Calculated properties

| crystal | case | measured | functional | volumetric mass density [g/cm^3] | cohesive energy of the solid [eV per atom] | DOS(E_F) [per eV per atom] |
|---|---|---|---|---|---|---|
| fcc Ge | no spin | Ge (Fd-3m): cohesive energy = 377 kJ/mol, or 3.91 eV per atom; Ge (diamond, Fd-3m): density = 5.36 g/cm³ (293 K) | r²SCAN | 6.32 | 3.29 | 0.43 |